DFT results

RhCu6 in Fmmm; MACE-MPA-0 (machine-learned potential); formation energy per atom 0.1 eV/atom
rutile TiO₂; LAK (remark: doubtful: it includes the strain energy of another functional's geometry); formation energy per atom -3.4 eV/atom [experiment: formation enthalpy = -945 kJ/mol, or -3.26 eV/atom (rutile, 298.15 K)]
C₁₆H₂₂Br₆F₂As₂Sn in P-1; r2SCAN+D3(BJ); formation energy per atom -0.3 eV/atom
BaZnSi in P6₃/mmc; LDA (remark: doubtful: it includes the strain energy of another functional's geometry); formation energy per atom -0.4 eV/atom
CrVF₆ in R-3; HSE06; formation energy per atom -3.2 eV/atom
NbPtCo₂ in Amm2; r2SCAN (remark: doubtful); formation energy per atom -0.3 eV/atom
AuSbO2 in C2/m; SevenNet-l3i5 (machine-learned potential); formation energy per atom -0.7 eV/atom
Cu5Co7 in P3m1; PBEsol; formation energy per atom 0.1 eV/atom
Ba₂PtIrSb₂ in P-6m2; LDA; formation energy per atom -0.7 eV/atom
Ag₉Pd in P4/m; PBEsol; formation energy per atom 0.0 eV/atom
ordered Hf₀.₂Ti₀.₈C in R-3m; HSE06 (remark: doubtful: it includes the strain energy of another functional's geometry); formation energy per atom -1.0 eV/atom
WSbS₅ in C2/c; r2SCAN; formation energy per atom -0.2 eV/atom
Sr₃Cd₄Si₂ in C2/m; r2SCAN; formation energy per atom -0.4 eV/atom
Pb2AlNbO6 in Fm-3m; RPA@r2SCAN; formation energy per atom -2.4 eV/atom
Ta₅Ti₃ in Im-3m; HSE06; formation energy per atom 0.1 eV/atom
PICl₆ in P-42₁m; r2SCAN+D3(BJ); formation energy per atom -0.7 eV/atom